{"compound": "Ca₂Rh₃Bi₅", "space_group": "Ibam", "method": "r2SCAN+rVV10", "ΔHf [eV atom⁻¹]": -0.40}
{"compound": "CaMo6S8", "space_group": "R-3", "method": "r2SCAN+rVV10", "ΔHf [eV atom⁻¹]": -1.04}
{"compound": "CuAlTeSe", "space_group": "Cc", "method": "HSEsol", "ΔHf [eV atom⁻¹]": -0.64}
{"compound": "MgHgSeS", "space_group": "P3m1", "method": "r2SCAN+rVV10", "κL along the highest-κ direction at room temperature (r2SCAN, BTE) [W/(m K)]": 2.38}
{"compound": "ZrGe₂O₆", "space_group": "P4₂/mnm", "system": "(101) slab", "method": "r2SCAN+rVV10", "surface energy γ [J m-2]": 0.84}
{"compound": "Bi₂SeS₂", "space_group": "R3m", "system": "wavelength: 940, thickness: 800, diameter: 10, bias: 2.8, gap: HSE06, bands: hse06", "method": "AMSET (on HSE06's bands)", "electron mobility (μe) in the PD [cm²/Vs]": 184.7, "μp in the photodiode [cm²/Vs]": 77.2}
{"compound": "Ag₂HgSiSeS₃", "space_group": "Pc", "method": "r2SCANh, of the electrons alone, at long wavelengths", "Δn": 0.141, "refractive index": 2.537}
{"compound": "ScInTe₃", "space_group": "Cmc2₁", "method": "HSE06+D3", "calculated lowest direct bandgap [eV]": 1.05, "mass density [g cm⁻³]": 6.04, "energy relative to competing phases [meV atom⁻¹]": 65}